Calculated properties

r²SCAN predicts that an O atom (bonded to 2 In and 2 Zn; 3.45 Å from the defect) at interstitial H (charge -1; as a hydroxyl; nearest metals Zn at 2.4 Å, Zn at 2.9 Å, In at 2.9 Å, Zn at 2.9 Å and In at 3.0 Å) in amorphous In-Zn oxide (In:Zn = 1:3) (remark: such values missed their lab check; a learned potential made the glass; it may ionize in a larger cell; metals trap two of the electrons, and in HSE06 such forms are almost never as stable as charge +1; includes a lasting rearrangement of the glass) has an oxygen-17 quadrupolar coupling C_Q of -2.63 MHz and an EFG asymmetry parameter η of 0.47.

LDA gives cation-deficient rocksalt Zn$_{0.67}$Mg$_{0.33}$O with 12.5% La and 6.25% compensating vacancies on the cation sublattice (stress-free, one quasi-random Zn23Mg16La6O48 cell) (remark: the same calculation in r2SCAN+rVV10 missed its lab check) an energy above the wurtzite phase of 38.5 meV per formula unit.

r2SCAN+rVV10 predicts that S/Cu(100) (single adatom) (remark: this method missed its lab check on barriers) has a surface migration energy by the hopping mechanism, easiest direction of 0.961 eV.

r²SCAN gives an In atom (bonded to 6 O; 3.32 Å from the defect) at interstitial H (charge -1; as H on metal; nearest metals In at 1.8 Å, Zn at 2.0 Å, In at 2.6 Å, Ga at 3.0 Å and Ga at 3.2 Å) in amorphous indium gallium zinc oxide with an atomic ratio of In:Ga:Zn = 4:1:1 (remark: not checked against measurements; a learned potential made the glass; usually not the lowest form at this charge; without the cell's charged background, about 0.2 eV higher per unit of positive charge; with the core hole its sign may differ) an In 1s XPS binding energy shift (initial-state approximation) referenced to the mean of all In sites in the defect-free film of -0.03 eV and an initial-state chemical shift of the In 1s XPS binding energy from the same atom's defect-free value of 0.11 eV.

RPBE + harmonic transition-state theory on rescaled rev-vdW-DF2 geometries and vibrations predicts that outward diffusion of N at the Si-terminated ZrSi2(021) surface (axes c < a < b, the most weakly bound atom of an adsorbed layer of 9.8 N atoms/nm² (6 per cell), with the others left on the surface, from its most stable site 2.58 to 5.16 Å deep to that up to 2.58 Å deep) (remark: not checked against measurements; the layer reconstructs the surface, and other reconstructions may be lower) has a log10 of the rate coefficient in 1/s at 200 °C of 7.9, a log10 of the rate coefficient in 1/s at 300 °C of 8.8 and a log10 of the rate coefficient in 1/s at 400 °C of 9.5.

rev-vdW-DF2 gives adsorbed SiHI$_{2}$ on the Si-terminated tetragonal-phase MoSi$_{2}$(112) slab with a preadsorbed CO coverage of 9.7 nm⁻² (1.24 nm² cell) (remark: the surface itself rearranges; the layer rearranges into a lower form than its reference; an adsorbed state may be short-lived; the layer has a lower arrangement that the search missed; may include a further rebuilding of the surface) a net charge of the adsorbed species by Bader analysis of 0.12 e, a work-function difference between the surface with and without the adsorbate of -0.03 eV and an upper end of the adsorbate's harmonic vibrational spectrum of 2139 cm-1.

ωB97X-D3(BJ) predicts that the gas-phase abstraction WH2Cp2 + F → WHCp2 + HF has a reaction entropy change ΔS at 298 K and a pressure of 1 bar of 25.4 J/(mol K) and a ΔZPE_rxn of -1.6 kJ/mol.

PBEsol on rescaled r2SCAN geometries gives Re in P6$_{3}$/mmc (remark: not checked against measurements) a bulk ballistic G/A along [2$\bar{1}$$\bar{1}$0] (T = 300 K) of 1.16 ×10¹⁵ S/m².

PBEsol on r2SCAN geometries gives an additional rhodium atom in the amorphous La$_{2}$Si$_{2}$O$_{7}$ matrix (charge +2, Fermi level at mid-gap, mean over cells' lowest sites) (remark: not checked against measurements; a learned potential made the glass; the glass settled further in some cells) a solution energy referenced to bulk Rh of 2.82 eV and an insertion energy relative to an isolated Rh atom of -3.85 eV.

GGA-PBEsol gives the band of the umbrella of CH3 bonded to C (mixed with the wag of CH2 bonded to C and N; one mode per cell) at the reacting site after the step Ge-H* + Hf(NEtMe)4 → Ge-NEtMe* + HfH(NEtMe)3 on Ge(100)-(2×1)-H phase with all dimers doubly occupied as H–Ge–Ge–H (1.3 nm² cell) (remark: the product may have lower forms) an ω$_{harm}$ of 1327 cm-1.

LAK on r2SCAN geometries gives an In atom (bonded to 6 O; 3.71 Å from the defect) at an O vacancy (charge 0; the missing O was bonded to 3 Ga; nearest metals Ga at 1.4 Å, Ga at 1.6 Å, Ga at 2.8 Å, Ga at 3.2 Å and Ga at 3.4 Å) in amorphous In-Ga oxide (In:Ga = 1:5) (remark: such values missed their lab check, which had only other elements; a learned potential made the glass) a C_Q (e²qQ/h) of ¹¹⁵In of 108 MHz.

r2SCAN+rVV10 gives a 2-atom Zn cluster on Ru(0001), with a quarter layer of O in hcp hollows (2×2) (lowest form found, unreacted with the surface) (remark: this method missed its lab check; the slab's magnetism may be an artefact) a −E$_{form}$ per atom of the adsorbed cluster, relative to isolated adatoms (positive = stable) of 0.17 eV, an energy cost of splitting off one atom as an isolated adatom of 0.35 eV, a per-atom energy with the bulk metal as zero of 0.03 eV and an energy released per atom on forming the adsorbed cluster from free gas-phase atoms (positive if exothermic) of 1.66 eV.

optB88-vdW//rev-vdW-DF2 gives the reaction AlH3(N(CH3)3)* → AlH3* + N(CH3)3* on Al/Ni-terminated NiAl(110) precovered with 1.2 iPr-amd per nm² (1.64 nm² cell, iPr-amd: N,N'-diisopropylacetamidinate) (remark: the same calculation in rev-vdW-DF2 missed its lab check on clean surfaces' barriers; only an estimate, as no saddle converged) a transition-state energy relative to the adsorbed reactant of 0.84 eV and an E$_{a}$,app (from the gas-phase reactant) of -0.84 eV.

r2SCAN+rVV10//rev-vdW-DF2 predicts that the reaction Ti(N(CH3)2)2Cl* → Ti(N(CH3)2)Cl* + N(CH3)2* on Si/Ti-terminated C54-TiSi2(131) (axes a < b < c) (remark: the same calculation in rev-vdW-DF2 missed its lab check) has a transition-state energy relative to the adsorbed reactant of 1.26 eV.

r2SCAN on r2SCAN+rVV10 geometries gives a surface Hf atom (bonded to 6 O, and to Cl of the adsorbate; 1.2 Å below the adsorbate-free surface's top heavy atom) beside intact adsorbed BCl3 on bare monoclinic HfO2(001) (coverage 0.95 per nm²) (remark: the surface is metastable, as it has a lower form; at best metastable, as a reacted form is lower; a bond of the surface opens) a ground-state QTAIM charge of Hf of 2.63 e and a Bader charge of Hf with the core hole (hole charge included) of 2.77 e.

LAK on r2SCAN+rVV10 geometries gives 2H-MoTe2 (P63/mmc) with Ru on 4.17% of the Mo sites (5.4×10²⁰ cm⁻³) (bulk layered crystal, periodic array of neutral dopants, at the undoped r2SCAN+rVV10 lattice, site symmetry mm2, no spin-orbit coupling) (remark: not checked against measurements; another form is close in energy, and other methods may prefer it; one dopant per cell can't show mixed charge states) a free-carrier-to-dopant ratio n$_{free}$/N$_{dop}$ (carriers in host bands) of 0.00.

rev-vdW-DF2 gives the elementary step Ir(1,5-cyclooctadiene)(cyclopentadienyl)* → Ir(cyclo[CCH$_{2}$CH$_{2}$CHCHCH$_{2}$CH$_{2}$CH])(cyclopentadienyl)* + H* over Ir(211) (cod: 1,5-cyclooctadiene) (remark: this method puts whole depositions too far uphill; an adsorbate's ring lies on the surface, and has nearly left its metal) an energy of reaction with all species adsorbed separately of -1.39 eV.

HISS gives N on O's site in rutile GeO2 in P42/mnm (net spin 1 μB at charge +4 and 0 μB at charge +3, in a metastable form at charge +3) (remark: it has rearranged away from the named sites; the same atoms are lower as another defect; one charge is never the lowest (negative U); such values missed their lab check) a vertical emission energy for radiative capture of an electron by the defect in charge state +4 of 1.77 eV and a vertical excitation energy from the VBM to the defect level, initial charge state +4 of 3.27 eV.

r²SCAN predicts that an In atom (bonded to 4 O; 3.82 Å from the defect) at an O vacancy holding one H (charge +1; as H on metal; the missing O was bonded to 3 In and 1 Zn; nearest metals Zn at 1.8 Å, In at 2.2 Å, In at 2.3 Å, In at 2.8 Å and In at 2.9 Å) in amorphous oxide of In and Zn in the atomic ratio 1:1 (remark: such values missed their lab check, which had only other elements; a learned potential made the glass) has a C_Q (e²qQ/h) of ¹¹⁵In of 273 MHz and an EFG asymmetry parameter η of 0.29.

r2SCAN-D4/SMD//B3LYP-D4 gives the reaction in which the OH⁻ anion, accompanied by the N(CH$_{3}$)$_{4}$⁺ cation, splits the Si–O bond of Si(CH$_{3}$)$_{2}$(OH)–OSiH$_{3}$ (a cluster model of a low-permittivity organosilicate) in water (3 further explicit waters, etchant at 1 mol/L, its parts already together, associative path) (remark: this method missed its lab check) a ΔG‡ at 25 °C (maximum rise in G from the reactants or any prior minimum) of 64.4 kJ/mol and a log10 of the pseudo-first-order Eyring rate constant per bond in s⁻¹ at 25 °C and 1 mol/L preassociated etchant of 1.5.

rev-vdW-DF2//r2SCAN+rVV10 predicts that the ligand transfer O* + Hacnac → O-H* + acnac* (acnac = 4-iminopent-2-en-2-olate), which hands acnac to a top Ti atom (originally bonded to 5 O) on clean rutile TiO$_{2}$(110) surface (1.15 nm² cell) (remark: not checked against measurements; sensitive to the slab's thickness) has an E(TS) − E(adsorbed state) of 0.60 eV, a saddle-point energy relative to the separated reactants of -1.19 eV and a reverse reaction barrier of 0.23 eV.

r2SCAN+rVV10 predicts that the reaction Si-O + H2S → Si-SH + H-O of one molecule with one Si-O bond in glassy Si$_{2}$N$_{2}$O (at one 1.63 Å bond picked for a low transition state and for a low product, with the attacked Si bonded to 3 O and 1 N, and the leaving O to 2 Si at an angle of 120° to the bond, in the product) (remark: a learned potential made the glass; the attacked bond doesn't fully break) has a q$_{Bader}$(attacked Si) of 3.10 e, a Bader effective charge of the departing O atom of -1.58 e, a Bader charge of the molecule-derived S of -0.61 e and an AIM charge on the hydrogen atom being transferred of 0.68 e.

r2SCAN on HSE06 geometries predicts that an Au$_{Si}$ center in zinc-blende SiGe in F$\bar{4}$3m (an ordered alloy, charge 0, spin 1/2, about Cs symmetry, nucleus: Si with 4 Ge at 2.39 to 2.40 Å, 4.64 Å from the atom with the most spin, mean of 2 alike) (remark: not the lowest state that a search found; the ground state is unsure; sensitive to the k-mesh; rough, as it's sensitive to the k-mesh; the isotropic part lacks core polarization) has a ²⁹Si isotropic hf coupling (A$_{xx}$ + A$_{yy}$ + A$_{zz}$)/3 of -17.0 MHz and an anisotropic part b of the silicon-29 hyperfine interaction (where A∥ = a + 2b) of -3.10 MHz.

HSE predicts that Ge_db + F (site back-bonded to three Ge) near the interface of a GeO$_{2}$ film on a Ge(001) substrate (1.4 Å into the Ge from interface 2) (remark: one site in one model; shallow levels aren't counted; a lower structure may be missing) has a charge state stable for all Fermi levels in the Ge band gap of 0.00 e.

HSE predicts that a Ga vacancy with added 3 H near the interface of Si3N4 on the polar faces of Al0.25Ga0.75N (3.2 Å into the Al0.25Ga0.75N from interface 1, the metal face, (0001), of Al0.25Ga0.75N against Si3N4) (remark: one site in one model) has an integrated spin density in charge state +1 of 1 μ_B and a Hirshfeld spin population of the most spin-polarized atom, N, charge state +1 of 0.73 μ_B.

r²SCAN predicts that Sn segregant at the N-terminated Ir(111)/TiN(111) coincidence interface (most stable site, one solute atom per 1.02 nm², matched at 16:13 surface cells, rotated by 13.9°, TiN strained by 0.8% and 0.8%) (remark: an idealized interface, with no sites tried inside the TiN) has a shortest Sn–N interatomic distance involving the solute of 2.10 Å, a shortest Sn–Ir interatomic distance involving the solute of 2.55 Å, a Bader charge on the Sn solute atom of 1.27 e and a tin solute atomic volume from Voronoi analysis of 18.1 Å^3.

HSE gives In on Si's site next to Te on Si's site in diamond cubic Si in Fd-3m (charge 0, spin 1/2, about C3v symmetry, nucleus: Si with 4 Si at 2.35 to 2.36 Å, 5.77 Å from the atom with the most spin, mean of 6 alike) (remark: the cell is far too small for this state) a local spin population from Voronoi analysis of 0.007 electrons, a net s-electron spin within the atom's projector augmented-wave sphere of 0.002 electrons and a p-projected spin magnetization within the atom's PAW sphere of 0.001 electrons.

r2SCAN on r2SCAN+rVV10 geometries predicts that a Si atom (in Cl3Si; bonded to 3 Cl, and to P of the surface) of reacted SiCl4 (split into Cl3Si (on P) and Cl (on In)) on bare InP(110) surface (coverage 0.68 per nm²) (remark: other products may be lower) has a ground-state QTAIM charge of Si of 2.63 e, a Bader charge of Si with the core hole (hole charge included) of 1.56 e and an adsorbate's uptake of Bader electrons in response to core ionisation (overstates the charge transfer) of 1.10.

collision-limit rate theory on ωB97M-V//ωB97X-D3(BJ) predicts that the gas-phase protolysis Rh(acac)(cod) + (CH3)3CNH2 → Rh((CH3)3CNH)(cod) + Hacac (Hacac: acetylacetone (enol), acac: acetylacetonate, cod: 1,5-cyclooctadiene) (remark: this method missed its lab check on rates; no saddle was found, and the real rate may be far lower) has a decadic logarithm of an upper limit on the reaction rate constant in cm³ per molecule per second at 100 °C in the high-pressure limit of -30.8, a decadic logarithm of an upper limit on the reaction rate constant in cm³ per molecule per second at 200 °C in the high-pressure limit of -26.1, a decadic logarithm of an upper limit on the reaction rate constant in cm³ per molecule per second at 300 °C in the high-pressure limit of -23.1 and a decadic logarithm of an upper limit on the reaction rate constant in cm³ per molecule per second at 400 °C in the high-pressure limit of -21.0.

r²SCAN predicts that a Ga atom (bonded to 4 O; 3.81 Å from the defect) at interstitial H (charge +1; as a hydroxyl; nearest metals Ga at 2.3 Å, Ga at 2.4 Å, Ga at 2.6 Å, Zn at 2.6 Å and Zn at 3.0 Å) in amorphous oxide of Ga and Zn in the atomic ratio 2:1 (remark: not checked against measurements; a learned potential made the glass; without the cell's charged background, about 0.2 eV higher per unit of positive charge; with the core hole its sign may differ) has a Ga 1s XPS binding energy shift (initial-state approximation) referenced to the mean of all Ga sites in the defect-free film of 0.29 eV and an initial-state chemical shift of the Ga 1s XPS binding energy from the same atom's defect-free value of 0.15 eV.

r2SCAN-D4/SMD//B3LYP-D4 gives the aqueous cleavage of the Si-O bond of Si(OSiH3)(OH)2-OSiH3 (a cluster model of SiO2) by HF2⁻ (4 further explicit waters, etchant at 1 mol/L, an alternative to the lowest path found, associative path) (remark: this method missed its lab check) a ΔG‡ at 25 °C (maximum rise in G from the reactants or any prior minimum) of 54.8 kJ/mol.

HSE06 on r2SCAN geometries gives an O atom (neighbours Ga at 1.88 Å (which has 5 O), Ga at 1.98 Å (6 O), In at 2.18 Å (5 O), In at 2.50 Å (4 O); 2.75 Å from the defect) at an O vacancy (charge 0; the missing O was bonded to 4 In; nearest metals In at 1.6 Å, In at 2.2 Å, In at 2.2 Å, In at 2.6 Å and In at 3.6 Å) in amorphous oxide of In and Ga in the atomic ratio 2:1 (remark: such values missed their lab check; a learned potential made the glass) an oxygen-17 quadrupolar coupling C_Q of 3.76 MHz and an EFG asymmetry parameter η of 0.89.